DFT results

formula; symmetry; system; functional; remark; result
Ca7MgV8O16; C2/m; -; r2SCAN; -; bulk elastic modulus 153 GPa
CaLaFeSnO6; Pc; -; HSE06; -; net magnetization 0.00 μB/atom
Nb3VS6 (niobium vanadium sulfide); P6_322; -; r2SCAN+rVV10; the magnetic order is undecided; "maximum local magnetic moment 1.76 μB; net magnetization 0.00 T; magnitude of the spin polarization at the Fermi level 0.00 %; E(lowest non-FM order) − E(FM) -4 meV per magnetic atom"
Li2Zn2Mo3O12 (lithium zinc molybdenum oxide); P-1; neutral zinc vacancy; r2SCAN+U; -; total magnetic moment change ΔM upon vacancy formation 0.00 μB